We ran r²SCANh on rutile O2Ti(110) surface (d_slab = 6.5 Å) and found that its theoretical VBM–CBM gap is 3.7 eV. When bulk O2Ti (rutile, P42/mnm) is measured, the band gap is 3.02 eV (indirect).
When the (11-20) surface of MgZnO2 (R3m) (4.9 Å film) is calculated with DFT (PBEsol), the theoretical VBM–CBM gap is 2.1 eV. Measurements on Mg0.5Zn0.5O (alloy) find a band gap of 4.5 eV (film).
When Mo3W(110) surface (Cmme) (d_slab = 6.5 Å) is calculated with DFT (PBE), the theoretical VBM–CBM gap is 0.0 eV.
When a (110) surface slab of MoNiSi (roughly 10 angstroms thick, using the ordered phase's crystallographic axes) is calculated with PW91, the theoretical VBM–CBM gap is 0.0 eV.